Within r2SCAN + SOC, hole carriers in orthorhombic lutetium orthoaluminate (LuAlO3) [Imma] is found to have a highest power factor over relaxation time (300 K) of 16 ×10¹⁰ W/(m K² s), a highest power factor over relaxation time (600 K) of 32 ×10¹⁰ W/(m K² s) and a highest power factor over relaxation time (900 K) of 43 ×10¹⁰ W/(m K² s).

Within r2SCAN + SOC, electron transport in orthorhombic lithium metagermanate (Li2GeO3) [Cmc21] is found to have a highest power factor over relaxation time (300 K) of 3.0 ×10¹⁰ W/(m K² s), a highest power factor over relaxation time (600 K) of 8.3 ×10¹⁰ W/(m K² s) and a highest power factor over relaxation time (900 K) of 15 ×10¹⁰ W/(m K² s).

Electron transport in thoreaulite (Ta2SnO6) was studied in r2SCAN + SOC, where its highest power factor over relaxation time (300 K) equals 17 ×10¹⁰ W/(m K² s), its highest power factor over relaxation time (600 K) equals 22 ×10¹⁰ W/(m K² s) and its highest power factor over relaxation time (900 K) equals 23 ×10¹⁰ W/(m K² s).

Within HSE06 + SOC, hole carriers in monoclinic BeAs2 [C2/c] is found to have a highest power factor over relaxation time (with a coefficient of at least 100 microvolt per K, 300 K) of 4.5 ×10¹⁰ W/(m K² s) and a highest power factor over relaxation time (with a coefficient of at least 100 microvolt per K, 600 K) of 28 ×10¹⁰ W/(m K² s).

Within HSE06 + SOC, electron transport in orthorhombic ZrBiAgS4 [Imma] is found to have a highest power factor over relaxation time (300 K) of 6.4 ×10¹⁰ W/(m K² s), a highest power factor over relaxation time (600 K) of 16 ×10¹⁰ W/(m K² s) and a highest power factor over relaxation time (900 K) of 24 ×10¹⁰ W/(m K² s).

Within r2SCAN + SOC, hole carriers in orthorhombic ordered GeTe0.8S0.2 [Imm2] (remark: The undoped crystal's own electrons and holes change the coefficient by 10 μV/K or more up to 10¹⁹ per cm³ at 600 K and up to 10¹⁹ at 900 K, and the second set's often at heavier doping and lower temperature too. Those values hang on the gap, and on giving electrons and holes the same relaxation time. r2SCAN usually makes a gap too narrow. HSE06 gives these bands a gap of 0.47 eV) is found to have a highest power factor over relaxation time (with a coefficient of at least 100 microvolt per K, 300 K) of 7.1 ×10¹⁰ W/(m K² s).

Electron transport in orthorhombic IrLuSi [Pnma] was studied in r2SCAN + SOC (remark: The undoped crystal's own electrons and holes change the coefficient by 10 μV/K or more up to 10²¹ per cm³ at 300 K, up to 10²¹ at 600 K and up to 10²¹ at 900 K, and the second set's often at heavier doping and lower temperature too. Those values hang on the overlap, and on giving electrons and holes the same relaxation time. HSE06 gives these bands no gap), where its highest power factor over relaxation time (300 K) equals 0.36 ×10¹⁰ W/(m K² s), its highest power factor over relaxation time (600 K) equals 1.1 ×10¹⁰ W/(m K² s) and its highest power factor over relaxation time (900 K) equals 1.8 ×10¹⁰ W/(m K² s).

Within HSE06 + SOC, electron transport in tetragonal HgAg2SiSe4 [I-42m] is found to have a highest power factor over relaxation time (with a coefficient of at least 100 microvolt per K, 600 K) of 3.7 ×10¹⁰ W/(m K² s) and a highest power factor over relaxation time (with a coefficient of at least 100 microvolt per K, 900 K) of 7.3 ×10¹⁰ W/(m K² s).

Within HSE06 + SOC, hole carriers in orthorhombic TiPb2O4 [Pnma] is found to have a highest power factor over relaxation time (300 K) of 10 ×10¹⁰ W/(m K² s), a highest power factor over relaxation time (600 K) of 21 ×10¹⁰ W/(m K² s) and a highest power factor over relaxation time (900 K) of 32 ×10¹⁰ W/(m K² s).

Within r2SCAN + SOC, electron transport in tetragonal copper cadmium germanium selenide (remark: The undoped crystal's own electrons and holes change the coefficient by 10 μV/K or more up to 10¹⁸ per cm³ at 600 K and up to 10¹⁹ at 900 K, and the second set's often at heavier doping and lower temperature too. Those values hang on the gap, and on giving electrons and holes the same relaxation time. r2SCAN usually makes a gap too narrow. HSE06 gives these bands a gap of 0.82 eV) is found to have a highest power factor over relaxation time (with a coefficient of at least 100 microvolt per K, 300 K) of 0.64 ×10¹⁰ W/(m K² s) and a highest power factor over relaxation time (with a coefficient of at least 100 microvolt per K, 600 K) of 2.3 ×10¹⁰ W/(m K² s).

Within r2SCAN + SOC, electrons in Cs2Cd(SeO3)2 [R-3m] is found to have a highest power factor over relaxation time (300 K) of 4.6 ×10¹⁰ W/(m K² s), a highest power factor over relaxation time (600 K) of 11 ×10¹⁰ W/(m K² s) and a highest power factor over relaxation time (900 K) of 15 ×10¹⁰ W/(m K² s).

Hole carriers in monoclinic divanadium pentoxide (V2O5) [C2/m] was studied in HSE06 + SOC, where its highest power factor over relaxation time (300 K) equals 25 ×10¹⁰ W/(m K² s), its highest power factor over relaxation time (600 K) equals 40 ×10¹⁰ W/(m K² s) and its highest power factor over relaxation time (900 K) equals 48 ×10¹⁰ W/(m K² s).

Electrons in Ag2MoO4 [Fd-3m] was studied in HSE06 + SOC, where its highest power factor over relaxation time (with a coefficient of at least 100 microvolt per K, 300 K) equals 3.7 ×10¹⁰ W/(m K² s).

Electron transport in trigonal WAlScO6 [P-31c] was studied in HSE06 + SOC, where its highest power factor over relaxation time (300 K) equals 15 ×10¹⁰ W/(m K² s), its highest power factor over relaxation time (600 K) equals 25 ×10¹⁰ W/(m K² s) and its highest power factor over relaxation time (900 K) equals 26 ×10¹⁰ W/(m K² s).

Hole carriers in monoclinic ZnSb2F8 [C2/m] was studied in HSE06 + SOC, where its highest power factor over relaxation time (300 K) equals 24 ×10¹⁰ W/(m K² s), its highest power factor over relaxation time (600 K) equals 35 ×10¹⁰ W/(m K² s) and its highest power factor over relaxation time (900 K) equals 40 ×10¹⁰ W/(m K² s).

Hole carriers in rhombohedral titanium niobium phosphate (TiNb(PO4)3) [R3c] was studied in HSE06 + SOC (remark: The holes are so heavy that they may hop rather than move in bands, which the calculation assumes), where its highest power factor over relaxation time (300 K) equals 9.0 ×10¹⁰ W/(m K² s), its highest power factor over relaxation time (600 K) equals 11 ×10¹⁰ W/(m K² s) and its highest power factor over relaxation time (900 K) equals 12 ×10¹⁰ W/(m K² s).

Within HSE06 + SOC, hole carriers in orthorhombic ScLiSiO4 [Pnma] is found to have a highest power factor over relaxation time (300 K) of 21 ×10¹⁰ W/(m K² s), a highest power factor over relaxation time (600 K) of 29 ×10¹⁰ W/(m K² s) and a highest power factor over relaxation time (900 K) of 32 ×10¹⁰ W/(m K² s).

Within r2SCAN + SOC, hole carriers in monoclinic In2Ag2TeS3 [C2] (remark: The undoped crystal's own electrons and holes change the coefficient by 10 μV/K or more up to 10¹⁹ per cm³ at 900 K, and the second set's often at heavier doping and lower temperature too. Those values hang on the gap, and on giving electrons and holes the same relaxation time. r2SCAN usually makes a gap too narrow. HSE06 gives these bands a gap of 1.29 eV) is found to have a highest power factor over relaxation time (300 K) of 11 ×10¹⁰ W/(m K² s), a highest power factor over relaxation time (600 K) of 25 ×10¹⁰ W/(m K² s) and a highest power factor over relaxation time (900 K) of 34 ×10¹⁰ W/(m K² s).

Within r2SCAN + SOC, electron transport in monoclinic CdCu2SiTeS3 [Cm] is found to have a highest power factor over relaxation time (300 K) of 2.8 ×10¹⁰ W/(m K² s), a highest power factor over relaxation time (600 K) of 11 ×10¹⁰ W/(m K² s) and a highest power factor over relaxation time (900 K) of 23 ×10¹⁰ W/(m K² s).

Within HSE06 + SOC, hole carriers in rhombohedral iridium sesquiselenide (Ir2Se3) [R-3c] is found to have a highest power factor over relaxation time (with a coefficient of at least 100 microvolt per K, 300 K) of 3.5 ×10¹⁰ W/(m K² s).

Within HSE06 + SOC, electron transport in orthorhombic TiInCuS4 [Imma] is found to have a highest power factor over relaxation time (with a coefficient of at least 100 microvolt per K, 300 K) of 3.3 ×10¹⁰ W/(m K² s).

Holes in AuGeP [C2] was studied in HSE06 + SOC, where its highest power factor over relaxation time (300 K) equals 17 ×10¹⁰ W/(m K² s), its highest power factor over relaxation time (600 K) equals 56 ×10¹⁰ W/(m K² s) and its highest power factor over relaxation time (900 K) equals 99 ×10¹⁰ W/(m K² s).

Electrons in ScNbS4 [C2/m] was studied in r2SCAN + SOC (remark: The undoped crystal's own electrons and holes change the coefficient by 10 μV/K or more up to 10¹⁹ per cm³ at 300 K, up to 10²⁰ at 600 K and up to 10²⁰ at 900 K, and the second set's often at heavier doping and lower temperature too. Those values hang on the gap, and on giving electrons and holes the same relaxation time. r2SCAN usually makes a gap too narrow. HSE06 gives these bands a gap of 0.32 eV), where its highest power factor over relaxation time (with a coefficient of at least 100 microvolt per K, 300 K) equals 10 ×10¹⁰ W/(m K² s).

Within r2SCAN + SOC, holes in La2CuSbS5 [Ima2] is found to have a highest power factor over relaxation time (300 K) of 16 ×10¹⁰ W/(m K² s), a highest power factor over relaxation time (600 K) of 19 ×10¹⁰ W/(m K² s) and a highest power factor over relaxation time (900 K) of 18 ×10¹⁰ W/(m K² s).